First-principles data

According to DFT-r2SCAN, As4Ba2MgPd3 (space group No. 115) has an imaginary part of the interband dielectric function at 3 eV of 7.6 and an imaginary part of the interband dielectric function at 5 eV of 7.5. At the DFT-r2SCAN level, Au5BaMgSi2 (space group No. 123) shows an imaginary part of the interband dielectric function at 0.5 eV of 38, an imaginary part of the interband dielectric function at 0.75 eV of 21, an imaginary part of the interband dielectric function at 1 eV of 21, an imaginary part of the interband dielectric function at 1.25 eV of 21, an imaginary part of the interband dielectric function at 1.5 eV of 29 and an imaginary part of the interband dielectric function at 2 eV of 14. According to DFT-r2SCAN, Ag4AuGa3Sr2 (space group No. 115) has an imaginary part of the interband dielectric function at 3 eV of 4.5 and an imaginary part of the interband dielectric function at 5 eV of 4.6. According to DFT-r2SCAN, Ru3GaAl2 (space group Cmmm) has an imaginary part of the interband dielectric function at 0.5 eV of 35, an imaginary part of the interband dielectric function at 0.75 eV of 11, an imaginary part of the interband dielectric function at 1 eV of 5.7, an imaginary part of the interband dielectric function at 1.25 eV of 3.1, an imaginary part of the interband dielectric function at 1.5 eV of 1.8 and an imaginary part of the interband dielectric function at 2 eV of 2.6. According to DFT-r2SCAN, GaMg6Zn5 (space group No. 65) has an imaginary part of the interband dielectric function at 3 eV of 9.6 and an imaginary part of the interband dielectric function at 5 eV of 1.4. According to DFT-r2SCAN, TaCoRuGa (space group F-43m) has an imaginary part of the interband dielectric function at 0.5 eV of 30, an imaginary part of the interband dielectric function at 0.75 eV of 20, an imaginary part of the interband dielectric function at 1 eV of 11, an imaginary part of the interband dielectric function at 1.25 eV of 12, an imaginary part of the interband dielectric function at 1.5 eV of 18 and an imaginary part of the interband dielectric function at 2 eV of 16. According to DFT-r2SCAN, Ca2MgOY (space group No. 123) has an imaginary part of the interband dielectric function at 3 eV of 6.2 and an imaginary part of the interband dielectric function at 5 eV of 2.5. According to DFT-r2SCAN, LaLiSn2 (space group No. 63) has an imaginary part of the interband dielectric function at 3 eV of 16 and an imaginary part of the interband dielectric function at 5 eV of 7.8. According to DFT-r2SCAN, CeN2Sm (space group No. 166) has an imaginary part of the interband dielectric function at 0.5 eV of 44, an imaginary part of the interband dielectric function at 0.75 eV of 11, an imaginary part of the interband dielectric function at 1 eV of 4.8, an imaginary part of the interband dielectric function at 1.25 eV of 4.8, an imaginary part of the interband dielectric function at 1.5 eV of 4.7 and an imaginary part of the interband dielectric function at 2 eV of 8.3. According to DFT-r2SCAN, Ca2Ga4InPd3 (space group No. 115) has an imaginary part of the interband dielectric function at 3 eV of 5.0 and an imaginary part of the interband dielectric function at 5 eV of 5.5. According to DFT-r2SCAN, IrNi3Sc4 (space group No. 47) has an imaginary part of the interband dielectric function at 0.5 eV of 43, an imaginary part of the interband dielectric function at 0.75 eV of 39, an imaginary part of the interband dielectric function at 1 eV of 18, an imaginary part of the interband dielectric function at 1.25 eV of 14, an imaginary part of the interband dielectric function at 1.5 eV of 11 and an imaginary part of the interband dielectric function at 2 eV of 7.3. According to DFT-r2SCAN, AsIrMg (space group No. 62) has an imaginary part of the interband dielectric function at 3 eV of 12 and an imaginary part of the interband dielectric function at 5 eV of 9.2. At the DFT-r2SCAN level, LaAuCd2 (space group Cmcm) shows an imaginary part of the interband dielectric function at 3 eV of 10 and an imaginary part of the interband dielectric function at 5 eV of 5.8. According to DFT-r2SCAN, Sc3Pd4Ag (space group R-3m) has an imaginary part of the interband dielectric function at 0.5 eV of 99, an imaginary part of the interband dielectric function at 0.75 eV of 32, an imaginary part of the interband dielectric function at 1 eV of 16, an imaginary part of the interband dielectric function at 1.25 eV of 11, an imaginary part of the interband dielectric function at 1.5 eV of 9.0 and an imaginary part of the interband dielectric function at 2 eV of 6.9. At the DFT-r2SCAN level, CaIrZnGa (space group C2/m) shows an imaginary part of the interband dielectric function at 3 eV of 11 and an imaginary part of the interband dielectric function at 5 eV of 5.1. At the DFT-r2SCAN level, CuFe3Hf4 (space group No. 123) shows an imaginary part of the interband dielectric function at 0.5 eV of 59, an imaginary part of the interband dielectric function at 0.75 eV of 41, an imaginary part of the interband dielectric function at 1 eV of 34, an imaginary part of the interband dielectric function at 1.25 eV of 24, an imaginary part of the interband dielectric function at 1.5 eV of 18 and an imaginary part of the interband dielectric function at 2 eV of 17. According to DFT-r2SCAN, B2CaPdPt6Sr2 (space group No. 166) has an imaginary part of the interband dielectric function at 3 eV of 11 and an imaginary part of the interband dielectric function at 5 eV of 5.8. At the DFT-r2SCAN level, LaNiAl (space group P21/c) shows an imaginary part of the interband dielectric function at 3 eV of 15 and an imaginary part of the interband dielectric function at 5 eV of 7.1. According to r²SCAN+U, Sr4CuFe3O12 (space group Im-3m) has an imaginary part of the interband dielectric function at 3 eV of 8.8 and an imaginary part of the interband dielectric function at 5 eV of 1.7. At the DFT-r2SCAN level, Ag4Sc3Si4 (space group No. 71) shows an imaginary part of the interband dielectric function at 3 eV of 16 and an imaginary part of the interband dielectric function at 5 eV of 8.3. At the DFT-r2SCAN level, AlHf2Mo (space group No. 123) shows an imaginary part of the interband dielectric function at 3 eV of 26 and an imaginary part of the interband dielectric function at 5 eV of 7.7. According to DFT-r2SCAN, Au3Ba2Ga4Pt (space group No. 115) has an imaginary part of the interband dielectric function at 0.5 eV of 60, an imaginary part of the interband dielectric function at 0.75 eV of 59, an imaginary part of the interband dielectric function at 1 eV of 39, an imaginary part of the interband dielectric function at 1.25 eV of 31, an imaginary part of the interband dielectric function at 1.5 eV of 25 and an imaginary part of the interband dielectric function at 2 eV of 18. At the r²SCAN+rVV10 level, NiPtTe4 (space group P2/m) shows an imaginary part of the interband dielectric function at 0.5 eV of 72, an imaginary part of the interband dielectric function at 0.75 eV of 44, an imaginary part of the interband dielectric function at 1 eV of 39, an imaginary part of the interband dielectric function at 1.25 eV of 37, an imaginary part of the interband dielectric function at 1.5 eV of 33 and an imaginary part of the interband dielectric function at 2 eV of 25. According to DFT-r2SCAN, AgGa2Sc2 (space group No. 127) has an imaginary part of the interband dielectric function at 0.5 eV of 49, an imaginary part of the interband dielectric function at 0.75 eV of 35, an imaginary part of the interband dielectric function at 1 eV of 39, an imaginary part of the interband dielectric function at 1.25 eV of 23, an imaginary part of the interband dielectric function at 1.5 eV of 17 and an imaginary part of the interband dielectric function at 2 eV of 18.